Simulation summary

When the reaction O-H* + Ru(cymene)(chd) → O-Ru(cymene)(chd·H)* (Ru(cymene)(chd) = (1,3-cyclohexadiene)(p-cymene)ruthenium) at a full inhibitor layer of (dimethylamino)trimethylsilane (bound by SiMe3(NMe2) + H* → SiC3H9* + C2H7N; 2.8 per nm²) on a-SiO2 (4.1 OH/nm²) (1.45 nm² supercell, gas pressure 10 Pa) is calculated with transition-state theory on r2SCAN+rVV10 (remark: not checked against measurements; a spectator ligand has slipped on or left its metal; one patch of a glass that a learned potential made; the slab has a lower form; with estimated vibrations), the Arrhenius activation energy of the reaction from the adsorbed state at 250 °C is 3.06 eV, the log10 of the frequency factor for reaction of the adsorbed molecule in s⁻¹ at 250 °C is 12.0, the log10 of the first-order rate constant for reaction of the adsorbed species, in s⁻¹, at 250 °C is -17.6, the log10(k_rev/s⁻¹) at 250 °C is 4.0 and the log10 of the one-way (forward) rate per site in s⁻¹ at 250 °C, with no reverse reaction is -26.9.